| crystal | symmetry | method | result |
|---|---|---|---|
| WMo2Fe3Ge3 | P3m1 | HSE06 with spin-orbit coupling | energy gap E_g from HSE06 with spin-orbit interaction 0.61 eV |
| cubic MgHg3Te4 (magnesium mercury telluride) | P-43m, #215 | HSE06 with spin-orbit coupling | energy gap E_g from HSE06 with spin-orbit interaction 0.47 eV; E_inv (HSE06, negative for inverted bands) 0.47 eV |
| tetragonal Cd4PoTe3 | I-42m, #121 | HSE06 with spin-orbit coupling | energy gap E_g from HSE06 with spin-orbit interaction 0.73 eV; E_inv (HSE06, negative for inverted bands) 0.74 eV |